[CCSD(T)//PBE0-D3(BJ)] gas-phase reaction LaCp3(NH2Me) → LaCp3 + MeNH2 (remark: not checked against measurements): BDE at 298 K = 87.4 kJ mol⁻¹
[ωB97M(2)//PBE0-D3(BJ)] gas-phase reaction MgCpMe → MgCp + Me (remark: not checked against measurements): BDE at 298 K = 266.3 kJ mol⁻¹
[PBE0-D3(BJ)] the gas-phase reaction GaMe2(hfac) → GaMe2 + hfac, hfac: hexafluoroacetylacetonato (remark: not checked against measurements): BDE at 298 K = 466.7 kJ mol⁻¹, ΔS(298 K, 1 bar) for the reaction = 213 J/(mol K)
[CCSD(T)//PBE0-D3(BJ)] gas-phase reaction GaCl3(py) → GaCl3 + pyridine, py: pyridine: BDE at 298 K = 147.1 kJ mol⁻¹
[r2SCAN-D4//PBE0-D3(BJ)] gas-phase reaction BH3(OMe2) → BH3 + Me2O (remark: this method missed its lab check): BDE at 298 K = 85.6 kJ mol⁻¹
[PBE0-D3(BJ)] gas-phase reaction Ti(OH)4 → Ti(OH)3 + OH (remark: not checked against measurements): BDE at 298 K = 427.0 kJ mol⁻¹, ΔS(298 K, 1 bar) for the reaction = 158 J/(mol K)
[PBE0-D3(BJ)] gas-phase reaction SiCl(OH)3 → Si(OH)3 + Cl: BDE at 298 K = 484.0 kJ mol⁻¹, ΔS(298 K, 1 bar) for the reaction = 140 J/(mol K)
[r2SCAN-D4//PBE0-D3(BJ)] the gas-phase reaction Nb(OMe)5 → Nb(OMe)4 + OMe (remark: not checked against measurements): BDE at 298 K = 370.0 kJ mol⁻¹